First-principles data

scandium iridium arsenide (Sc6IrAs2) [P-62m] | r²SCAN | Vzz at the As nucleus 0.26 ×10²¹ V/m² | asymmetry parameter of the electric field gradient at As 0.00 | absolute value of the nuclear quadrupole coupling constant of arsenic 1.95 MHz | highest-frequency As NQR line 0.973 MHz